Computed values

[PBEsol ΔSCF on r²SCAN+rVV10 geometries] clean (110)-oriented RuAl surface, C atom (in C8H12Pt; bonded to 3 H and C) of reacted Pt(MeCp)Me3 (split into C8H12Pt (on Al and Ru), CH3 (on Al and Ru) and H (on Ru)), 1.00 nm⁻² coverage (remark: its lab check passed, but had no case like this; other products may be lower): core-level C 1s binding energy (from the Fermi level, calibrated to one measured line) = 284.50 eV